ScGe2BiTe5 (P3m1), -3% biaxial strain in (0001), no Poisson relaxation / GLLB-SC / mh* (harmonic average over directions) 0.162 mₑ
ScInN2 (Pmc21), lattice fixed to that of InGaN2 / PBEsol / mh* (harmonic average over directions) 1.461 mₑ / modulus of rigidity (Hill average) 30.75 GPa / aggregate Young's modulus Y (VRH) 88.09 GPa / Poisson's ratio (Voigt–Reuss–Hill average) 0.432 / longitudinal sound velocity vl (polycrystalline) 6.629 km s⁻¹
Ga3BP4 (I-42m), at p = 12 GPa / PBEsol / mh* (harmonic average over directions) 0.260 mₑ
Sc3Y2LaO9 (Cm), lattice fixed to that of LaY2Lu3O9 / PBEsol / mh* (harmonic average over directions) 3.270 mₑ
Al2InP3 (C2/m), at p = 0.5 GPa / TM (remark: doubtful) / mh* (harmonic average over directions) 0.368 mₑ
Al4GaB3N8 (P3m1) / r2SCAN-L / mh* (harmonic average over directions) 0.550 mₑ
C13H10N4O5 (C2), at 2 GPa / rVV10 (remark: doubtful) / mh* (harmonic average over directions) 2.527 mₑ
FeBi2ScO6 (R-3) / PBEsol (remark: doubtful) / mh* (harmonic average over directions) 1.586 mₑ
zinc-blende CdSe, under biaxial strain of +1.6% in the (110) plane / AM05 / mh* (harmonic average over directions) 0.145 mₑ / strain energy 3.464 meV per atom / avg. in-plane stress (+ = tension) 1.246 GPa [measured: unstrained CdSe (P63mc): hole mass = 0.6 m_e]
Be2Ge2P3Bi (C2) / TASK / mh* (harmonic average over directions) 0.203 mₑ
CdPb5SeTe5 (P3m1), lattice fixed to that of Pb5ZnSeTe5 / r²SCAN / mh* (harmonic average over directions) 0.369 mₑ
AlSc2N3 (Cm), lattice fixed to that of In2AlN3 / PBEsol / mh* (harmonic average over directions) 2.764 mₑ
Sr3BaSeTe3 (Amm2), under biaxial strain of -1% in the (010) plane / mTASK / mh* (harmonic average over directions) 0.560 mₑ
Zn3Al3Si2TaO14 (P321) / AK13 (remark: doubtful) / mh* (harmonic average over directions) 5.632 mₑ
HgBe2CdTe4 (I-42m) / mTASK / mh* (harmonic average over directions) 0.267 mₑ
HgO (P3221) / LDA (remark: doubtful) / mh* (harmonic average over directions) 1.906 mₑ